Formula  Space group  System  Theory  Remark  Migration energy E$_m$ [eV]
Mo  Im-3m  jump of one solute Ir atom into a neighboring Mo vacancy, 2.73 Å jump with fractional vector 0.5, 0.5, 0.5  r²SCAN  not checked against measurements  1.16
Ta  Im-3m, cubic  jump of one solute Sb atom into a neighboring Ta vacancy, migration path of 2.86 Å, initial-to-final site vector (0.5, 0.5, 0.5) in crystal coordinates  r²SCAN  not checked against measurements  0.73